DFT results

Calculations on tetragonal KO2 with revPBE yield a spin moment of O of 0.32 μB.
Calculations on tetragonal CsO2 (I4/mmm) with MS2 yield a spin moment of O of 0.32 μB.